Computed values

formula  space group  method  result
tetragonal MnPaGe₂O₈  I4̄m2  r²SCAN+U  sizes of spin moments (with spin-orbit coupling, Mn) 3.70 μB; net spin moment (with spin-orbit coupling) 4.02 μB per formula unit
monoclinic scandium gallium molybdenum oxide ScGa₂MoO₆  C2/c  HSE06  calculated band gap 2.76 eV